Simulation summary

## ordered Hf0.5Zr0.5O2 in Pc, Vac_O–Vac_Zr, polar orthorhombic phase, Hf and Zr in alternate (001) planes, charge -1, spin 1/2, on the O site with 1 Hf and 2 Zr at a mean 2.11 Å, about C1 symmetry, nucleus: Hf with 7 O at 2.04 to 2.26 Å, 2.09 Å from the atom with the most spin
PBEsol on HSE06 geometries results
remark: this charge is never the stable one
net spin on the atom (in its Voronoi cell): -0.011 electrons

## diamond cubic Si, Al_Si–Cr_i, charge +1, spin 2, about Cs symmetry, nucleus: Si with 4 Si at 2.33 to 2.36 Å, 4.86 Å from the atom with the most spin, mean of 2 alike
PBEsol on HSE06 geometries results
net spin on the atom (in its Voronoi cell): 0.021 electrons

## monoclinic HfO2 in P2_1/c, Ru_Hf defect, charge -1, spin 1/2, about C1 symmetry, nucleus: Ru with 6 O at 1.99 to 2.23 Å, part of the defect and with the most spin
PBEsol on HSE06 geometries results
net spin on the atom (in its Voronoi cell): 0.804 electrons

## 3C-CSi in F-43m, B_C defect, 3C polytype, charge +1, spin 1, about C3v symmetry, nucleus: Si with 4 C at 1.88 to 1.89 Å, 3.64 Å from the atom with the most spin, mean of 3 alike
PBEsol on HSE06 geometries results
remark: the ground state is unsure
net spin on the atom (in its Voronoi cell): 0.001 electrons

## alpha-quartz O2Si in P3_221, C_Si–Cu_i, charge +2, spin 1/2, about C1 symmetry, nucleus: Cu with 3 O at 1.80 to 2.14 Å and 1 Si at 2.61 Å, part of the defect and with the most spin
r2SCAN on HSE06 geometries results
net spin on the atom (in its Voronoi cell): 0.664 electrons

## zinc blende Si0.5Ge0.5, B_i defect, an ordered alloy, charge 0, spin 1/2, about Cs symmetry, nucleus: Si with 4 Ge at 2.32 to 2.41 Å, 2.32 Å from the atom with the most spin, mean of 2 alike
r2SCAN on HSE06 geometries results
remark: this charge is never the stable one
net spin on the atom (in its Voronoi cell): 0.033 electrons

## beta-Si3N4 in P63/m, C on Si's site, charge -1, spin 1/2, about C1 symmetry, nucleus: Si with 4 N at 1.72 to 1.75 Å, 2.72 Å from the atom with the most spin
HSE06 hybrid DFT results
remark: this charge is never the stable one
net spin on the atom (in its Voronoi cell): 0.014 electrons
net s spin on the atom (in its PAW sphere): 0.005 electrons
net p spin on the atom (in its PAW sphere): 0.005 electrons
net d spin on the atom (in its PAW sphere): 0.002 electrons

## monoclinic O2Zr, Vac_Zr defect, charge -3, spin 1/2, about C1 symmetry, nucleus: Zr with 7 O at 2.04 to 2.29 Å, 2.06 Å from the atom with the most spin
DD-PBE0 on HSE06 geometries results
remark: this charge is never the stable one
net spin on the atom (in its Voronoi cell): -0.015 electrons

## wurtzite GaN, N_i–N_i, charge +1, spin 1/2, about C1 symmetry, nucleus: Ga with 4 N at 1.85 to 2.01 Å and 2 Ga at 2.72 to 2.73 Å, 1.85 Å from the atom with the most spin
PBEsol on HSE06 geometries results
net spin on the atom (in its Voronoi cell): 0.010 electrons

## rutile SnO2 in P42/mnm, N on O's site, charge +3, spin 1, about C1 symmetry, nucleus: Sn with 4 O at 1.92 to 2.07 Å and 1 N at 2.22 Å, 2.22 Å from the atom with the most spin
DD-PBE0 on HSE06 geometries results
remark: this charge is never the stable one
net spin on the atom (in its Voronoi cell): 0.022 electrons

## GaInO4Zn in P2/m, Sb_Ga defect, Ga and Zn ordered in rows, charge +1, spin 1/2, about Cs symmetry, nucleus: Ga with 5 O at 1.85 to 2.24 Å, 3.43 Å from the atom with the most spin, mean of 2 alike
PBEsol on HSE06 geometries results
remark: this charge is never the stable one
net spin on the atom (in its Voronoi cell): 0.014 electrons

## cubic GaP, P_i defect, charge 0, spin 1/2, about Cs symmetry, nucleus: Ga with 4 P at 2.33 to 2.41 Å, 2.78 Å from the atom with the most spin, mean of 2 alike
DD-PBE0 on HSE06 geometries results
net spin on the atom (in its Voronoi cell): 0.018 electrons

## N2OSi2 in Cmc2_1, O_N–H_i, charge -1, spin 1/2, about C1 symmetry, nucleus: Si with 1 O at 1.76 Å, 3 N at 1.77 to 1.82 Å and 1 Si at 2.48 Å, with the most spin
DD-PBE0 on HSE06 geometries results
remark: this charge is never the stable one
net spin on the atom (in its Voronoi cell): 0.311 electrons

## zircon (O4SiZr), Vac_O defect, charge -1, spin 1/2, about Cs symmetry, nucleus: Zr with 7 O at 2.11 to 2.29 Å, 3.56 Å from the atom with the most spin
PBEsol on HSE06 geometries results
net spin on the atom (in its Voronoi cell): 0.067 electrons

## theta-Al2O3 in C2/m, F on O's site, charge 0, spin 1/2, on the O site with 3 Al at a mean 1.79 Å, about Cs symmetry, nucleus: F with 3 Al at 1.81 to 1.98 Å, part of the defect, 1.97 Å from the atom with the most spin
PBEsol on HSE06 geometries results
remark: this charge is never the stable one
net spin on the atom (in its Voronoi cell): 0.104 electrons

## hafnon (HfO4Si), B_Si defect, charge 0, spin 1/2, about Cs symmetry, nucleus: Hf with 8 O at 2.11 to 2.33 Å, 3.94 Å from the atom with the most spin
PBEsol on HSE06 geometries results
net spin on the atom (in its Voronoi cell): -0.003 electrons

## hexagonal La2O3 in P-3m1, vacancy of O next to a vacancy of O, charge -2, spin 1, on the O site with 6 La at a mean 2.73 Å and the O site with 4 La at a mean 2.39 Å, about Cs symmetry, nucleus: La with 6 O at 2.38 to 2.85 Å, 3.69 Å from the atom with the most spin
PBEsol on HSE06 geometries results
net spin on the atom (in its Voronoi cell): 0.131 electrons

## C in Fd-3m, vacancy of C, charge -1, spin 3/2, about Td symmetry, nucleus: C with 4 C at 1.50 to 1.55 Å, 1.5 Å from the atom with the most spin, mean of 12 alike
r2SCAN on HSE06 geometries results
net spin on the atom (in its Voronoi cell): -0.003 electrons